{"formula": "Cd3ZnSe4", "sg": "P3m1", "case": "(11-20) surface, 6.3 Å film", "xc": "HSE06@PBE", "calculated smallest direct gap [eV]": 2.696}
{"formula": "MgO", "case": "neutral Vac_O center, 32-atom supercell, O-rich conditions", "xc": "SevenNet-0 (machine-learned potential)", "formation energy [eV]": 7.19}
{"formula": "BiLi₂LuS₄ (010)", "sg": "#12", "case": "5.8 Å slab", "xc": "DFT (PBEsol)", "calculated band gap [eV]": 0.56}
{"formula": "ordered Mg₀.₆Zn₀.₄O", "sg": "#12", "xc": "DFT (PBE)", "electron effective mass [electron masses]": 0.30}
{"formula": "ordered Si₁.₅Ge₀.₅C (010)", "sg": "#9", "case": "15.1 Å slab", "xc": "DFT (PBE)", "work function [eV]": 4.85}
{"formula": "Al₃Ga₂InN₆", "sg": "#156", "case": "neutral In_Al center (site 2 of 3), 36-atom supercell, referenced to the pure elements", "xc": "DFT (PBE)", "formation energy [eV]": 3.08}
{"formula": "MgCu2-type Al₂Ca", "case": "Cd_Al center, 1 in every 32 substituted", "xc": "r²SCAN+rVV10", "density of states within about 0.4 eV of the Fermi level [states/eV per atom]": 0.473}
{"formula": "Hf₂NbO₈W", "sg": "#6", "xc": "DFT (r2SCAN)", "mean distance from Hf to its 6 nearest neighbours [Å]": 2.073}